Computed values

Compound	Symmetry	Case	Theory	Remark	Result
FePt6Cu	Fm-3m	-	HSE06	not the ground state	density of states within about 0.4 eV of the Fermi level 0.495 states/eV per atom; spin polarisation near the Fermi level 10.08 %; largest spin moment on one atom 3.776 μB
Sc5GeS5	C2/m	-	PBEsol	-	density of states within about 0.4 eV of the Fermi level 0.213 states/eV per atom; shear modulus (Hill average) 57.37 GPa; Young's modulus (Hill average) 140.2 GPa; Poisson's ratio (Hill average) 0.222; longitudinal speed of sound in a polycrystal 6.661 km/s; transverse speed of sound in a polycrystal 3.981 km/s
ordered WTe0.25S1.75	Pm	-	r²SCAN+D3(BJ)	-	density of states within about 0.4 eV of the Fermi level 0.226 states/eV per atom; energy of mixing from WTe2 and WS2 in the Pmn21 structure -6.232 meV/atom
SrMgAl3	I-4m2	Al_i× center, calculated in a cell of 45 atoms	BLYP	-	density of states within about 0.4 eV of the Fermi level 0.329 states/eV per atom
ordered AlAs0.5Sb0.5	R-3m	v_Al× center, calculated in a cell of 28 atoms	GAM	-	density of states within about 0.4 eV of the Fermi level 0.376 states/eV per atom
Ba3Ru2ZnO9	P-3m1	-	r²SCAN-L	doubtful: the average over energy may be far from the value at the Fermi level itself, and can even change the other way	density of states within about 0.4 eV of the Fermi level 0.643 states/eV per atom
Ag4Al3	R3m	neutral Ag interstitial, 28-atom cell	HSE06	doubtful	density of states within about 0.4 eV of the Fermi level 0.213 states/eV per atom
BaPtCu	P-6m2	v_Cu× center, calculated in a cell of 24 atoms	r2SCAN	-	density of states within about 0.4 eV of the Fermi level 0.390 states/eV per atom
Mn2V3O8	C2/m	Mn_V× center (site 1 of 2), calculated in a cell of 26 atoms	r2SCAN	doubtful: the average over energy may be far from the value at the Fermi level itself, and can even change the other way	density of states within about 0.4 eV of the Fermi level 0.247 states/eV per atom
RhPdZnGa	P4mm	Rh_Pd× center, calculated in a cell of 32 atoms	HSE06	-	density of states within about 0.4 eV of the Fermi level 0.217 states/eV per atom
Ba2AuIn3Al4	P-4m2	Si_In center (4-fold site), 16.7% Si substitution	HISS	doubtful	density of states within about 0.4 eV of the Fermi level 0.258 states/eV per atom
ordered RhAs0.5Sb0.5	P2_1/c	Bi_As center, 25% Bi substitution	r²SCAN+SOC	-	density of states within about 0.4 eV of the Fermi level 0.440 states/eV per atom
Mg3Ir2RhSn3	P-62m	-	r2SCAN	-	density of states within about 0.4 eV of the Fermi level 0.407 states/eV per atom
PdSbF6	Fm-3m	v_Sb× center, calculated in a cell of 32 atoms	r2SCAN	-	density of states within about 0.4 eV of the Fermi level 0.761 states/eV per atom
TiTa3Mo4	P4/mmm	neutral Ta vacancy (site 2 of 3), 32-atom cell	r2SCAN	-	density of states within about 0.4 eV of the Fermi level 0.938 states/eV per atom
TaW4MoN6	P-6m2	v_N× center (next to 3 Mo and 3 W), calculated in a cell of 48 atoms	rMS-RPBEl	-	density of states within about 0.4 eV of the Fermi level 0.427 states/eV per atom
Pt5PbSi	P4/mmm	v_Pt× center (11-fold site), calculated in a cell of 28 atoms	LDA	-	density of states within about 0.4 eV of the Fermi level 0.258 states/eV per atom
PtSeTe	P2_1/m	-	vdW-DF-cx	-	density of states within about 0.4 eV of the Fermi level 0.349 states/eV per atom
Fr2AgF6	Fm-3m	-	r²SCAN-L	doubtful: the average over energy may be far from the value at the Fermi level itself, and can even change the other way	density of states within about 0.4 eV of the Fermi level 0.613 states/eV per atom
BaIrRhO6	P312	-	vdW-DF-C09	-	density of states within about 0.4 eV of the Fermi level 0.636 states/eV per atom
V3Cu2	I4/mmm	Ni_Cu center, 1 out of 10	r²SCAN+rVV10	-	density of states within about 0.4 eV of the Fermi level 0.748 states/eV per atom
Ca2ZnGa3Al4	P-4m2	Ga_i× center, calculated in a cell of 30 atoms	LDA	-	density of states within about 0.4 eV of the Fermi level 0.294 states/eV per atom
Hf3ZrO	Pm-3m	N_O center, 1 out of 8	PBEsol	-	density of states within about 0.4 eV of the Fermi level 0.746 states/eV per atom
CsFe2Sb2	I4/mmm	-	WC	doubtful: the cells may differ in a second way, such as a distortion that only some of them made, so their differences needn't come from the stated change	density of states within about 0.4 eV of the Fermi level 0.595 states/eV per atom; spin polarisation near the Fermi level 15.08 %; largest spin moment on one atom 1.984 μB
MgZrAl	P-62m	Zn substituting for Al (next to 2 Al, 3 Mg and 6 Zr), 1 in 9	PBEsol	-	density of states within about 0.4 eV of the Fermi level 0.587 states/eV per atom
TaWSi4	C2/m	B_i× center, calculated in a cell of 36 atoms	PBEsol	-	density of states within about 0.4 eV of the Fermi level 0.214 states/eV per atom
Hf2Zr6ON	Fm-3m	-	PBEsol	-	density of states within about 0.4 eV of the Fermi level 0.804 states/eV per atom; shear modulus (Hill average) 77.21 GPa; Young's modulus (Hill average) 196.5 GPa; highest zone-centre vibration of the computed cell 543.3 cm⁻¹; energy of mixing from HfZr3O and HfZr3N in the Pm-3m structure -11.05 meV/atom; Poisson's ratio (Hill average) 0.273
ordered Ga0.7Al0.3	P-1	-	SOGGA	-	density of states within about 0.4 eV of the Fermi level 0.387 states/eV per atom
YZr11	P6/mmm	-	LDA	-	density of states within about 0.4 eV of the Fermi level 1.326 states/eV per atom
Cs2KNiF6	Fm-3m	Rb_Cs center, 1 out of 8	PBEsol	-	density of states within about 0.4 eV of the Fermi level 0.287 states/eV per atom; spin polarisation near the Fermi level 93.85 %; net spin moment of the cell 4 μB; largest spin moment on one atom 0.790 μB
TiNbCo16	C2/m	-	PBEsol	-	density of states within about 0.4 eV of the Fermi level 1.179 states/eV per atom; spin polarisation near the Fermi level -52.46 %; largest spin moment on one atom 1.388 μB; energy of mixing from TiCo8 and NbCo8 in the I4/mmm structure 0.439 meV/atom
ordered Zr0.5Ti0.5AsTe	Imm2	-	N12	-	density of states within about 0.4 eV of the Fermi level 0.257 states/eV per atom